DFT results

1. TiCl2 in R3m: optB88-vdW frequency of the lowest Γ-point optical mode (negative values denote imaginary frequencies) 194.2 cm-1
2. InBiO4 in Cmcm: HSE06 calculated electronic band gap 1.62 eV
3. Ag2CdSiTe4 in I-42m: PBEsol+D3(BJ) direction-averaged hole mass mh (harmonic mean) 0.119 m₀
4. PtSn3S8 in R-3m: r2SCAN ρ_calc 4.862 g/cm3, average nearest-neighbor distance 2.474 angstrom, a-axis length 7.358 angstrom, cell parameter along the c axis 17.65 angstrom, mean distance d_avg of the 6 nearest atoms from the Pt site 2.403 angstrom
5. BaSrPd2Al4 in Amm2: r2SCAN E_form -0.65 eV per atom
6. Hf2ZrS2Se4 in C2/m, -3% biaxial strain in the (001) plane: r²SCAN+D3(BJ) (remark: without LO-TO splitting) highest phonon wavenumber at q = 0 (without LO–TO splitting) 320 cm-1
7. Sr2CdO3 in Immm: HSE06 calculated electronic band gap 1.90 eV
8. Hf2IrPd in Fm-3m, same cell size and shape as Hf2MnPd: HSE06 calculated electronic band gap 0.00 eV
9. IrSnTe4 in C2/m, +4.5% strain along [001], no Poisson relaxation: mBEEF density of states within about 0.2 eV of the Fermi energy 0.474 states/eV per atom
10. ordered YTe1.25Se0.75 in Fmm2: HSE06 E_form -1.47 eV per atom
11. Sr3PdAs4 in Immm, under biaxial strain of +2.4% in the (001) plane, other dimensions fixed: HSE06 energy relative to the unstrained structure 11.48 meV per atom, mean in-plane stress σ∥ (positive = tensile) 2.679 GPa
12. LiICl2 in P63/mmc: PET-OMAD-S+D3(BJ) (machine-learned potential) (remark: doubtful: the cell is unstable against strain in DFT) Hill-averaged shear modulus GH 6.89 GPa, Young's modulus E in the Hill approximation 19.02 GPa, C11 29.48 GPa, C12 15.21 GPa, C13 16.57 GPa, C33 120.8 GPa
13. MgLu3O in Pm-3m: LDA E_form -1.29 eV per atom
14. La2PtNiN in P4/mmm: MS-B86bl volume 19.6 A^3/atom
15. Al2In2AsBi3 in Pmm2: HISS ΔE_mix vs. Pmm2 Al4AsBi3 and Pmm2 In4AsBi3 9.669 meV per atom
16. Cd5S3SeTe in R3m: r²SCANh+SOC calculated electronic band gap 0.46 eV